PtSnF6 in R-3 by r2SCAN → calculated electronic band gap 2.02 eV